{"formula": "gas-phase DEA channel Y(NH2)3 + e⁻ → Y(NH2)2 + NH2⁻", "xc": "B2GP-PLYP-D3(BJ)//ωB97X-D3(BJ)", "remark": "not checked against measurements", "E_th (thermochemical, 0 K) [eV]": 3.48}
{"formula": "isolated neutral Cl–Ta atom pair", "case": "lowest state identified, spin-unrestricted SCF", "xc": "scalar-relativistic r2SCAN", "remark": "spin-contaminated, so the true ground state's may differ", "twice the total spin projection (2S_z) at 1.2 Å": 0.00, "twice the total spin projection (2S_z) at 1.3 Å": 0.00, "twice the total spin projection (2S_z) at 1.4 Å": 0.00, "twice the total spin projection (2S_z) at 1.5 Å": 0.00, "twice the total spin projection (2S_z) at 1.6 Å": 0.00, "twice the total spin projection (2S_z) at 1.8 Å": 0.00}
{"formula": "monolayer of GeS isostructural with SnS", "case": "at -2% strain along the zigzag axis with the other axis held, in a form with the cell's two metals shifted opposite ways, on the polar form's lattice", "xc": "r2SCAN+rVV10", "remark": "not checked against measurements; the gap closes away from the polar form, so it's sensitive to the k-mesh", "energy difference ΔE relative to the polar phase [meV per 4-atom cell]": 261.48}
{"formula": "formation of RuCl3 and HCl from RuCl4 and a free H atom via gas-phase abstraction", "xc": "ωB97X-D3(BJ)", "charge on Ru in the first product from Hirshfeld population analysis [e]": 0.49, "length of the new hydrogen–chlorine bond in the second reaction product [Å]": 1.28, "second-product Mayer bond order for the newly created H–Cl bond": 0.99}
{"formula": "the intermediate in the aqueous cleavage of the Si-C bond of Si(OH)3-CH3 (a cluster model of a low-k organosilicate) by water (helped by NH3)", "case": "3 further explicit waters, etchant at 1 mol/L, associative path; at this point: adduct", "xc": "ωB97M-V/SMD//B3LYP-D4", "Wiberg bond order (WBO) of the silicon–carbon bond to the leaving group": 0.76, "IAO net charge q(Si) of the central atom [e]": 1.77, "q_IAO(leaving C) [e]": -0.92}
{"formula": "removal of one neutral NH3 fragment from the free ZrCl4(NH3)⁻ ion to leave ZrCl4⁻", "xc": "ωB97M-V//ωB97X-D3(BJ)", "remark": "not checked against measurements", "dissociation energy (T = 0 K) [eV]": 0.61}
{"formula": "formation of MoO2Cl* and HCl* from MoO2Cl2* and H* on the (001) facet of β-Mo2N terminated by both molybdenum and nitrogen", "xc": "harmonic transition-state theory on r2SCAN+rVV10//rev-vdW-DF2", "remark": "the same calculation in rev-vdW-DF2 missed its lab check on barriers; probably too high; only an estimate, as no saddle converged", "log10 k_fwd (s⁻¹ per site, unit coverages) at 200 °C": -13.3, "log10 k_fwd (s⁻¹ per site, unit coverages) at 300 °C": -8.3, "log10 k_fwd (s⁻¹ per site, unit coverages) at 400 °C": -4.8, "log10 of the reverse rate constant in s⁻¹ at 300 °C, per site at unit coverages": 12.1}
{"formula": "copper (Cu)", "sg": "Fm-3m", "case": "unsupported (100) film with a thickness of 0.72 nm, made, 4-atomic-layer slab, ordered Cl adsorption on the top side at a coverage of 7.8 × 10¹⁴ atoms/cm²", "xc": "RPBE on rescaled r2SCAN geometries", "remark": "this method missed its lab check on elements' work functions", "WF (avg. of top and bottom faces) [eV]": 4.80}
{"formula": "gas-phase reaction AlMe2(acac) → AlMe2 + acac", "case": "acac: acetylacetonato", "xc": "PBE0-D3(BJ)", "initial-state Al-O bond length for the ligand that is lost [Å]": 1.846, "total Mayer-Wiberg bond order to the leaving ligand": 0.96, "Bader charge of the leaving ligand in the reactant [e]": -0.88, "vertical electronic dissociation energy (unrelaxed fragments) [kJ mol⁻¹]": 633}
{"formula": "interstitial F near the interface of amorphous HfO2 on amorphous InGa3Zn2O8", "case": "0.1 Å into the amorphous HfO2 from interface 1, bonded to 1 Hf + 1 Zn at charge +1, bonded to 2 Hf + 1 Zn at charge -1", "xc": "HSE06", "remark": "one site in one model", "net spin polarization N↑ − N↓ in charge state 0 [μ_B]": 1, "F–Zn bond length, the shortest bond of the F atom, in charge state 0 [Å]": 2.08, "q_IAO(F), charge state 0 [e]": -0.64, "Hirshfeld spin moment of the O atom carrying the most spin, charge state 0 [μ_B]": 0.79}
{"formula": "the gas-phase dissociative electron attachment e⁻ + HfF2(NH2) → HfF2 + NH2⁻", "xc": "PBE0-D3(BJ)//ωB97X-D3(BJ)", "remark": "not checked against measurements; the spin-orbit correction may lower a closed shell slightly too much", "E_th (thermochemical, 0 K) [eV]": 3.98}
{"formula": "Mo(110), with half a layer of O in threefold hollows (2×1)", "case": "Si atom (in C3H7Cl2Si; bonded to C and 2 Cl, and to O of the surface) of reacted Si(nPr)Cl3 (split into C3H7Cl2Si (on O) and Cl (on Mo)), coverage 0.89 per nm²", "xc": "RPBE ΔSCF on r2SCAN+rVV10 geometries", "remark": "its lab check passed, but had no case like this; other products may be lower", "Si 2p3/2 binding energy (referenced to the Fermi level, calibrated to one measured line) [eV]": 102.47}
{"formula": "gaseous Ir(CNMe)", "case": "name: (methyl isocyanide)iridium", "xc": "binary-encounter-Bethe (BEB) theory on Hartree-Fock orbitals with an ωB97M-V threshold", "remark": "not checked against measurements; Hartree-Fock's electronic state may differ from DFT's", "rate coefficient for ionization by electron impact (Maxwell–Boltzmann distribution, k_BT_e = 2 eV) [m³/s]": 9.9e-16, "rate coefficient for ionization by electron impact (Maxwell–Boltzmann distribution, k_BT_e = 3 eV) [m³/s]": 5.5e-15, "rate coefficient for ionization by electron impact (Maxwell–Boltzmann distribution, k_BT_e = 5 eV) [m³/s]": 2.6e-14, "rate coefficient for ionization by electron impact (Maxwell–Boltzmann distribution, k_BT_e = 10 eV) [m³/s]": 1.1e-13}
{"formula": "a-InGaZnO (In:Ga:Zn = 1:3:2)", "case": "Ga atom (bonded to 4 O; 3.65 Å from the defect) at interstitial H (charge -1; as a hydroxyl; nearest metals Zn at 2.4 Å, Zn at 2.5 Å, Ga at 2.5 Å, Zn at 2.8 Å and In at 3.1 Å)", "xc": "LAK on r2SCAN geometries", "remark": "such values missed their lab check; a learned potential made the glass; metals trap two of the electrons, and in HSE06 such forms are almost never as stable as charge +1; includes a lasting rearrangement of the glass", "⁷¹Ga QCC (C_Q) [MHz]": -16.7}
{"formula": "excess Ag atom in non-crystalline SiO2", "case": "charge state q = +1, lowest-energy site per supercell, averaged over supercells", "xc": "r2SCAN", "remark": "this method missed its lab check; a learned potential made the glass", "minimum interatomic distance to Ag [Å]": 2.39}
{"formula": "Al", "sg": "Fm-3m", "case": "Ti-H pair (Ti on Al's site and interstitial H), 108-site supercell, 1.80 Å apart, sharing 3 host neighbours, H beside 3 Al", "xc": "r2SCAN", "minimum H-Al distance [Å]": 1.83}
{"formula": "reaction [B(OH)4]⁻ + C2H5NO2 ⇌ [B(C2H4NO2)(OH)3]⁻ + H2O in aqueous solution", "case": "ligand, in any protonation state: glycinate", "xc": "ωB97M-V/SMD//B3LYP-D4 with no outer waters", "remark": "not checked against measurements, and ωB97M-V/SMD's mean absolute error on binding constants is 8.1 log units", "decimal logarithm of the equilibrium constant K at 25 °C": 0.4, "standard molar Gibbs energy of reaction at 25 °C [kJ mol⁻¹]": -2.3}
{"formula": "*SiFN(CH3)2 → *N(CH3)2 + *SiF on the Si-terminated (112) facet of tetragonal-phase WSi2", "xc": "optB88-vdW//rev-vdW-DF2", "remark": "not checked against measurements; the surface itself rearranges", "reaction energy E_rxn, non-interacting separate adsorbates [eV]": 0.08}
{"formula": "pristine RuAl(110)", "case": "C atom (bonded to 3 H and Si; one of 2 alike) of intact adsorbed SiMe2(NMe2)2, coverage = 1.00/nm2", "xc": "PBEsol ΔSCF on r2SCAN+rVV10 geometries", "remark": "not checked against measurements; the hole is probably overscreened in this small cell", "ΔBE(C 1s) vs. C bonded to 3 H and Si in Me2Si(NMe2)2(g) after adding Φ of the adsorbate-free surface [eV]": -0.34}
{"formula": "t-HfO2:Al (P42/nmc) with 6.25% Al on the cation sublattice and 1.56% charge-compensating V_O on the O sublattice", "case": "+1% biaxial strain relative to the polar phase's (001) plane, lowest-energy orientation for this phase, one Hf30Al2O63 SQS cell", "xc": "r2SCAN", "remark": "the same calculation in r2SCAN+rVV10 missed its lab check; the tetragonal cell is distorted, and is tetragonal only on average", "tr(ε^S)/3 (static, relative)": 29.7, "ε_⊥ at constant strain (4-fold axis in-plane)": 35.1, "smallest principal static relative permittivity, strain-clamped": 19.9, "intermediate principal static dielectric constant at constant strain": 33.3, "ε_max^S (static, largest principal value)": 35.8}
{"formula": "GaP", "sg": "F-43m", "case": "Ge on P's site at the perfect screw dislocation, Burgers vector 1/2⟨110⟩, line along ⟨110⟩, core structure: glide set, reconstructed with a double period, one defect per 15.4 Å of line", "xc": "HSE06 on r2SCAN geometries", "remark": "the same calculation in r2SCAN missed its lab check in Si", "defect–dislocation binding energy at E_F = E_V + 0.4 eV, positive for attraction [eV]": 1.40, "defect–dislocation binding energy at E_F = E_V + 1.74 eV, positive for attraction [eV]": 0.73}
{"formula": "H at an interstitial site in amorphous In-Sn oxide (In:Sn = 9:1 at. ratio)", "case": "realization no. 5 of the 153-atom cell, electron chemical potential at the CBM, atomic reference ½H2", "xc": "HSE06", "remark": "a learned potential made the glass; not checked against measurements", "minimum formation energy among the sites for charge +1 [eV]": -1.43, "formation energy at the most stable site in charge state -1 (hydride only at charge -1) [eV]": 1.61, "defect formation energy at the lowest-energy site (q = -1, OH beside two trapped electrons) [eV]": 1.00}
{"formula": "the gas-phase reaction Ru(C2H5)Cp(CO) + Si(OOH)(OSiH3)3 → RuH(OOSi(OSiH3)3)(C2H5)Cp(CO)", "case": "second reactant: a molecular model of a hydroperoxide; surface modeled: silica", "xc": "PW6B95-D3(BJ)//ωB97X-D3(BJ)", "remark": "not checked against measurements; a species has a lower, rearranged form", "enthalpy of reaction at 298 K [kJ mol⁻¹]": -0.5}
{"formula": "AuGa2", "sg": "Fm-3m", "case": "r2SCAN structure", "xc": "r2SCAN+SOC + Boltzmann transport with a constant mean free path", "remark": "the same calculation in r2SCAN missed its lab check", "ordinary Hall effect (OHE) coefficient at 295 K (weak field, negative for electrons) [×10⁻¹⁰ m³/C]": 0.626}
{"formula": "coherent interface of C54 TiSi2(001) with O-terminated α-quartz SiO2(0001)", "case": "interface built from 1 and 1 surface cells respectively, rotated 0.1° relative to each other, SiO2 strain components -2.9% and -3.4%, shortest cell edge a and longest c", "xc": "r2SCAN", "remark": "an idealized interface; the partner is strained, as a thick film wouldn't be", "shortest Si-O distance across the interface [Å]": 1.65, "shortest Si-Si distance across the interface [Å]": 2.88, "shortest Ti-O distance across the interface [Å]": 1.94, "shortest Ti-Si distance across the interface [Å]": 2.91}
{"formula": "CHNH2* → CHNH* + H* on Ni/Si-terminated NiSi(111)", "xc": "r2SCAN+rVV10//rev-vdW-DF2", "remark": "not checked against measurements", "reaction energy E_rxn, non-interacting separate adsorbates [eV]": -0.37}
{"formula": "amorphous InGaZnO4", "case": "O atom (bonded to 3 Ga; 3.88 Å from the defect) at an O vacancy (charge +2; the missing O was bonded to 1 In and 2 Zn; nearest metals In at 2.2 Å, Zn at 2.4 Å, Zn at 2.5 Å, Ga at 2.7 Å and Ga at 2.8 Å)", "xc": "r2SCAN", "remark": "such values missed their lab check; a learned potential made the glass", "¹⁷O quadrupole coupling constant (C_Q) [MHz]": 5.29, "electric field gradient asymmetry parameter": 0.30}
{"formula": "SnO2 (P42/mnm) doped on the Sn site at an atomic ratio As/(As+Sn) of 6.25% (1.7×10²¹ cm⁻³)", "case": "regularly spaced neutral dopants, constrained to the pristine r2SCAN cell, no SO coupling", "xc": "LAK on r2SCAN geometries", "remark": "not checked against measurements", "energy of the lowest split conduction-band-edge level in the doped crystal relative to the undoped edge [eV]": -0.524, "fraction of conduction-band-edge spectral weight in the lowest of the split levels [%]": 86, "doping-induced energy shift of the second level from the bottom of the split CB edge manifold [eV]": 1.988, "spectral weight of the second-lowest CBM-derived level [%]": 12}
{"formula": "isolated neutral N–Hf atom pair", "case": "lowest state identified, atoms colliding head-on, vs. initial relative kinetic energy", "xc": "scalar-relativistic PBE0", "remark": "not checked against measurements; lacks spin-orbit coupling, which matters here", "internuclear separation at closest approach for E = 1 eV [Å]": 1.329, "internuclear separation at closest approach for E = 3 eV [Å]": 1.290, "internuclear separation at closest approach for E = 10 eV [Å]": 1.194, "internuclear separation at closest approach for E = 30 eV [Å]": 1.047, "internuclear separation at closest approach for E = 100 eV [Å]": 0.847}
{"formula": "zinc telluride (ZnTe)", "sg": "F-43m", "case": "I_Te at the (111) intrinsic stacking fault, charge state +1", "xc": "r2SCAN", "remark": "not checked against measurements", "dopant segregation energy at the site closest to the fault plane, taken from the side of the polar fault with the lower dopant energy, negative values meaning segregation is favored [eV]": -0.016}
{"formula": "amorphous WO3 with 4.1 OH/nm² (model of the native oxide on W)", "case": "reaction O-H* + HfCp(OMe)3 → O-Hf(C5H5)(OMe)2* + MeOH (HfCp(OMe)3 = (cyclopentadienyl)trimethoxohafnium), A = 1.46 nm² per cell", "xc": "optB88-vdW//r2SCAN+rVV10", "remark": "not checked against measurements; one patch of a glass that a learned potential made", "reaction energy to the adsorbed products, relative to the separated reactants [eV]": -1.91, "reaction energy to the fully separated products, referenced to the separated reactants [eV]": -1.86, "energy cost of desorbing the volatile by-product [eV]": 0.04}
{"formula": "organosilicate glass (SiCOH) with one methyl group to three Si (modelled as Si30C10O55H30)", "case": "reaction Si-CH3 + HCl → Si-Cl + CH4 of one molecule with one Si-CH3 bond, at one 1.84 Å bond picked for a low transition state, with the attacked Si bonded to 3 O and 1 C, and the leaving C to 3 H and 1 Si at angles of 110°, 111° and 112° to the bond, with the molecule beside it, before it reacts", "xc": "r2SCAN+rVV10", "remark": "the glass is a bond-switching model", "Si–C distance (attacked atom to leaving atom) [Å]": 1.83, "distance of the molecule's chlorine atom from the attacked silicon atom [Å]": 5.30, "interatomic distance between the reacting molecule's Cl and the migrating H [Å]": 1.29, "leaving C–transferred H separation [Å]": 3.22}